YCoMnO<sub>5</sub> (P-1) by r²SCAN+U → net magnetic moment μ 0.88 μB per atom
ordered Mg<sub>0.25</sub>Zn<sub>0.75</sub>S (R-3m) by DFT (r2SCAN) → net magnetic moment μ 0.00 μB per atom
YPd<sub>3</sub>Bi<sub>3</sub> (P3) by r²SCAN+rVV10 → net magnetic moment μ 0.00 μB per atom
FeIr<sub>8</sub> (I4/mmm) by DFT (r2SCAN) → net magnetic moment μ 0.20 μB per atom